With BEEF-vdW on rev-vdW-DF2 geometries, we obtain for an ordered monolayer of the carboxylic acid C5H10O2 (R-COOH → RCOO* + H*, R = butyl, H* on a surface anion) on pristine α-Al2O3(1-102) (remark: this kind of calculation missed its lab check) a surface coverage giving the lowest energy per molecule, out of 2.74 and 4.11 of 4.11 molecules/nm².